Simulation summary

Q: What does r2SCAN+rVV10 give for a surface O atom (bonded to 3 Hf, and to Mo of the adsorbate; 0.3 Å below the adsorbate-free surface's top heavy atom) beside intact adsorbed MoF6 on clean (-111)-oriented monoclinic HfO<sub>2</sub> surface (adsorbate coverage of 0.76 per nm²) (remark: at best metastable, as a reacted form is lower)?
A: The shortest bond length O-Hf is 2.28 Å, the longest bond length O-Hf is 2.55 Å and the bond length O-Mo (to the adsorbate) is 1.84 Å.